| Crystal | Space group | Theory | Elastic constant C33 [GPa] | Elastic constant C44 [GPa] | Highest zone-centre vibration of the computed cell [cm⁻¹] | Poisson's ratio (Hill average) | Longitudinal speed of sound in a polycrystal [km/s] | Transverse speed of sound in a polycrystal [km/s] |
|---|---|---|---|---|---|---|---|---|
| strontium gallium selenide (SrGa2Se4) | I422 | PBEsol | 93.27 | 21.63 | 283.0 | 0.244 | 3.522 | 2.049 |